Simulation summary

With r2SCAN meta-GGA, we obtain for an O atom (bonded to 1 In, 2 Ga and 1 Zn; 3.25 Å from the defect) at an O vacancy holding one H (charge +1; as H on metal; the missing O was bonded to 2 In and 1 Zn; nearest metals In at 2.1 Å, In at 2.1 Å, Zn at 2.3 Å, Ga at 2.9 Å and Zn at 3.1 Å) in InGaZnO4 with an amorphous structure (remark: not checked against measurements; a learned potential made the glass; the structure isn't a minimum in HSE06; without the cell's charged background, about 0.2 eV higher per unit of positive charge; with the core hole its sign may differ) an initial-state O 1s binding-energy shift (relative to its element's mean in the defect-free film) of 0.33 eV and an initial-state O 1s binding-energy shift (relative to the same atom without the defect) of 0.07 eV.